Calculated properties

* Li2Mn2GaTe5 [P21], (001) surface: DFT (r2SCAN) surface formation energy 0.3 J m-2